DFT results

compound; symmetry; system; functional; result
Hg2Zn4Se3Te3; No. 156; -; SevenNet-l3i5 (machine-learned potential); bulk elastic modulus 42 GPa
beryllium (Be); No. 194; external pressure of 4 GPa; r²SCAN+rVV10; ρλ along the c-axis 25.14 10⁻¹⁶ Ω m²
FeNi3B4; Pm; -; MACE-MPA-0 (machine-learned potential); min. optical phonon freq. at Γ (imag. as negative) 145.8 cm⁻¹
In6P5As; No. 21; -1.2% biaxial strain parallel to (001); DFT-r2SCAN; electron effective mass m* 0.07 mₑ
A-type yttrium sesquioxide; -; -; DFT-PBE; hole eff. mass (directional harmonic avg.) 0.901 mₑ
GaAl3Sb4; No. 115; -; PET-MAD-S 1.6 (machine-learned potential); elastic tensor component C44 34.94 GPa
wurtzite gallium(III) antimonide; No. 186; -; DFT-PBEsol; min. optical phonon freq. at Γ (imag. as negative) 37.04 cm⁻¹
Ta2WCN2; Amm2; +2.4% biaxial strain in the (100) plane; DFT-PBEsol; "near-Fermi-level density of states (DOS, window half-width ≈ 0.2 eV) 0.067 states/eV per atom; strain energy per atom 30.24 meV atom⁻¹; avg. in-plane stress (+ = tension) 18.42 GPa"
tungsten digermanide (WGe2); No. 139; -; DFT-PBEsol; volume per atom 15 Å³/atom
CdHgSe2; No. 156; -; Stillinger-Weber (force field); "elastic tensor component C44 22.25 GPa; polycrystalline Poisson's ratio ν (Hill average) 0.297; polycrystalline longitudinal sound velocity 3.492 km/s; vt (polycrystal) 1.875 km/s; ΘD (elastic) 205.5 K"
Pd8In2Se; No. 123; shear strain of +6.75% between the [100] and [001] directions; DFT (LDA); "nearest-neighbor distance averaged over all atoms 2.580 Å; shortest bond length from In to its first coordination sphere 2.697 Å; longest In bond length in the first coordination shell 2.884 Å"
FePd2PtNi4; P4mm; +2.25% uniaxial strain along [001], other dimensions held; MACE-MPA-0 (machine-learned potential); "strain energy per atom 5.095 meV atom⁻¹; uniaxial stress σ (positive in tension) 5.510 GPa"